NbTi2C3 (space group P-3m1) was studied in DFT (PBEsol), where its volume equals 10 Å³/atom.